## Pca2_1 Hf0.5Zr0.5O2:Si with 6.25% Si on the cation sublattice and 1.56% uncompensated O vacancies on the O sublattice, σ = 0, Hf15Zr15Si2O63 SQS (one configuration), homogeneous P reversal through Pbcm, O anions traversing the metal planes
r²SCAN+rVV10 results
remark: not checked against measurements
energy barrier to polarisation reversal, ΔE_b: 185.0 meV per formula unit
end-point energy difference of the switching path (final minus initial) at fixed dopant arrangement: 3.6 meV per formula unit
switched charge density along c divided by two (P_s): 83.9 μC/cm²

## In-Ga-Zn oxide (amorphous, 1:3:2 metal atomic ratio), O atom (neighbours Ga at 1.86 Å (which has 4 O), Ga at 1.91 Å (4 O), Ga at 1.93 Å (4 O)), defect-free quenched configuration #5, spectral broadening 1 eV, measured ZnO peak used as the energy calibration standard
LAK with a full core hole on r²SCAN geometries results
remark: such values missed their lab check; a learned potential made the glass
O K-edge onset energy (σ = 0.25 Mb): 532.98 eV
centre of gravity of the oxygen K-edge X-ray absorption spectrum over 528–548 eV: 538.70 eV
energy of the 1st of 3 peaks in the oxygen K-edge X-ray absorption spectrum: 534.8 eV
O K-edge absorption peak energy (2nd of 3 peaks): 537.5 eV
O K-edge absorption peak energy (3rd of 3 peaks): 543.9 eV

## H interstitial segregant at the (103)[010] symmetrical tilt grain boundary in C11b-type WSi2, most stable interstitial segregation site, A = 1.00 nm² per solute atom
r2SCAN results
remark: not checked against measurements
segregation energy referenced to an interstitial site in bulk WSi2 (negative values favor segregation): -0.08 eV

## TS2 structure on the Ti–O cleavage pathway of Ti(OH)3-OTi(OH)3 (a molecular model of TiO2) reacting with H3PO4 in water, 1 further explicit water, etchant at 1 mol/L, a path on which the metal first binds the new group; at this point: H transfer
B3LYP-D4/C-PCM results
Ti–O_LG distance (LG: leaving group): 1.973 Å
magnitude of the imaginary vibrational frequency: 725 cm⁻¹

## free-standing (100) slab of polar orthorhombic (Pca21) Hf0.5Zr0.5O2 with 6 cation layers, polarization along c, layer-ordered Hf/Zr, 1×2 surface cell, clean faces, 2 Dy on Hf sites and 1 O vacancy per 51 Å², dopants in the second cation layer on the side whose vacuum level was lower in the undoped film
r²SCAN on r²SCAN+rVV10 geometries results
remark: not checked against measurements; the doped film is only metastable
solution energy per Dy, taking up bixbyite Dy2O3 and giving off monoclinic HfO2: 0.559 eV per Dy
doping-induced change in the vacuum-level step (face with the higher undoped vacuum level minus face with the lower): 0.37 eV

## a-Ga-Zn-O (cation ratio Ga:Zn = 1:5), O atom (bonded to 4 Zn; 3.57 Å from the defect) at an O vacancy (charge +2; the missing O was bonded to 2 Ga and 1 Zn; nearest metals Ga at 1.9 Å, Zn at 2.2 Å, Zn at 3.3 Å, Zn at 3.5 Å and Zn at 3.5 Å)
LAK on r²SCAN geometries results
remark: such values missed their lab check; a learned potential made the glass; includes a lasting rearrangement of the glass
¹⁷O C_Q: 4.84 MHz

## the gas-phase protolysis SiCl2F2 + HF → SiClF3 + HCl
transition-state theory with Eckart tunneling on ωB97M-V//ωB97X-D3(BJ) results
remark: this method missed its lab check on rates
decadic logarithm of the fraction of reactive collisions in the infinite-pressure limit at 100 °C: -18.2
decadic logarithm of the fraction of reactive collisions in the infinite-pressure limit at 200 °C: -15.2
decadic logarithm of the fraction of reactive collisions in the infinite-pressure limit at 300 °C: -13.2
decadic logarithm of the fraction of reactive collisions in the infinite-pressure limit at 400 °C: -11.8

## α-quartz SiO2 (space group P3221), As on Si's site next to S on O's site, charge 0, spin 1/2, about C1 symmetry, nucleus: O with 2 Si at 1.62 Å, 2.94 Å from the atom with the most spin
DD-PBE0 on HSE06 geometries results
isotropic ¹⁷O HFCC: -6.06 MHz
¹⁷O anisotropic HFCC A_aniso (A∥ = A_iso + 2A_aniso): -1.49 MHz
¹⁷O C_Q: -5.75 MHz
spin-up minus spin-down electron count in the atom's Voronoi cell: 0.013 electrons